Calculations on the (10-10) surface of V2W [P63/mmc] (12.7 Å film) with HSE06 yield a calculated band gap of 0.00 eV.
Calculations on the (110) surface of MgSc2Zn [P4/mmm] (9.4 Å film) with HISS yield an E_vac − E_F of 3.71 eV.
With N12, we obtain for the (110) surface of CsRbAu2 [Amm2] (12.1 Å film) a VBM depth below vacuum of 2.53 eV.
With r²SCAN+D3(BJ), we obtain for a sheet of CuB2C8N8 [C2/m] (1 layer) an electron affinity χ of 7.40 eV.
With LDA, we obtain for Ti₃Al (trititanium aluminide) [I4/mmm] (remark: doubtful: it includes the strain energy of another functional's geometry) a formation enthalpy of -0.25 eV per atom. In the lab, Ti3Al (P63/mmc) shows a formation enthalpy of -101.2 kJ/mol (from fcc Al and alpha-Ti).
Calculations on manganese at the aluminum position in normal spinel magnesium aluminium oxide (sublattice concentration 1/16) with r2SCAN yield a net spin magnetisation per cell of 4 Bohr magnetons and a largest single-site spin moment (m_max) of 3.706 Bohr magnetons.
With LDA, we obtain for LaNiSiN [P4/nmm] a DOS near E_F (about ±0.4 eV) of 0.463 states/eV per atom.
With LDA, we obtain for Au substituting for Si in hexagonal diamond Si [P63/mmc] (1 in 48) (remark: doubtful) a net spin magnetisation per cell of 0.000 Bohr magnetons and a largest single-site spin moment (m_max) of 0.000 Bohr magnetons.
Calculations on the (001) surface of V [Pm-3n] (6.5 Å film) with r2SCAN yield an E_vac − E_F of 4.34 eV. When V (Im-3m) is measured, the work function is 4.12 eV (thermionic).
Calculations on MgMoIr2 [P4/mmm] with sX-LDA yield a DOS near E_F (about ±0.4 eV) of 0.463 states/eV per atom.
Calculations on a neutral Fe vacancy (site 1 of 2) in LuFe2 [P63/mmc] (36-atom cell) with PBEsol yield an average nearest-neighbor outward relaxation at the defect site of 0.038 Å and a maximum change in position of a host atom of 0.045 Å.
With PBEsol, we obtain for NbMoN (100) [P4/nmm] (thickness t = 6.1 Å) a calculated band gap of 0.00 eV.
Calculations on Sc₄AgCu₂Ga [R3̄m] with PET-MAD-S 1.6 (machine-learned potential) yield a formation enthalpy of -0.38 eV per atom.
Calculations on Sc₄HfTiNb₂Ge₄ [I4̄2m] with MS2 yield a DOS near E_F (about ±0.4 eV) of 0.704 states/eV per atom.
Calculations on magnesium at the aluminum position in In₃GaAl₂N₆ [C2] (sublattice concentration 1/8) with r²SCAN+rVV10 yield a substitutional energy of 3.12 eV.
With HSE06, we obtain for Au₂SnSb₂ [R3̄m] a DOS near E_F (about ±0.2 eV) of 0.408 states/eV per atom.
With PBEsol+D3(BJ), we obtain for the neutral magnesium vacancy (10-fold site) in Ba₂Mg₁₇ [R3̄m] (38-site supercell) a DOS near E_F (about ±0.4 eV) of 0.547 states/eV per atom.
With vdW-DF, we obtain for Y₆Au₄AlGa [I4/mmm] a DOS near E_F (about ±0.4 eV) of 0.662 states/eV per atom.
Calculations on Zr3Ti2O5 [C2/m] with r2SCAN yield an atomic volume of 12.6 Å³ per atom.
Calculations on BeAg₂SnSe₄ (100) [I4̄] (thickness t = 8.8 Å) with HSE06 yield a calculated band gap of 1.76 eV.
With LDA, we obtain for YScSe₂ (112̄0) [R3m] (thickness t = 3.8 Å) (remark: doubtful: it includes the strain energy of another functional's geometry) a specific surface energy of 1.00 J/m^2.
Calculations on a (10-10) film of ScRuIn (about 11 Å thick (on the ordered crystal's own axes)) with v2-sregTM yield an E_vac − E_F of 4.28 eV.
Calculations on wolframite-type gallium orthoniobate (001) (thickness t = 9.9 Å) with TM yield an electron affinity χ of 4.12 eV.
With r2SCAN, we obtain for K₃RbAuBr₂Cl [Pm] an incompressibility of 15 GPa.
With r2SCAN, we obtain for NbMo₆ (101̄1) [R3̄m] (thickness t = 7.6 Å) a mean distance to the closest neighbouring atom of 2.575 Å, a separation of the film's two opposite outermost atomic planes of 6.514 Å and a smallest interatomic separation of 2.461 Å.
Calculations on a neutral P vacancy (4-fold site) in La2Ir2Pt2P3 [I-4m2] (36-atom cell) with r2SCAN yield an average nearest-neighbor outward relaxation at the defect site of -0.059 Å and a maximum change in position of a host atom of 0.131 Å.
With r²SCAN+D3(BJ)-ATM, we obtain for a 2D form of MoSTe [Pmmn] (1-layer slab) a cleaving energy of 0.30 J/m^2.
With HSEsol, we obtain for Hf₃Ru₂Ir (110) [P4/mmm] (thickness t = 9.2 Å) a calculated band gap of 0.00 eV.
With r2SCAN, we obtain for oxygen at the nitrogen position (site 2 of 3) in Ga₂Al₃N₅ [C2/m] (sublattice concentration 1/20) a cell length a of 9.250 Å, a unit-cell parameter b of 4.129 Å, a cell parameter along the c axis of 6.530 Å, an average distance from the dopant site to its 6 nearest neighbors of 2.140 Å and a change in average atomic volume of 1.451 %.
Calculations on the neutral zinc vacancy (site 6 of 7) in HgZn₇S₆Se₂ [P3m1] (48-atom cell, chemical potentials of the pure elements) with mBEEF (remark: doubtful: it includes the strain energy of another functional's geometry) yield a formation enthalpy of 3.75 eV.
With HSE06, we obtain for CaMgAuIn (110) [C2/m] (thickness t = 12.4 Å) an E_vac − E_F of 3.83 eV.
With PBEsol, we obtain for neutral boron at an interstitial site in MnPd₁₄Ag [P4/mmm] (32-site supercell) (remark: doubtful) a net spin magnetisation per cell of 10.65 Bohr magnetons.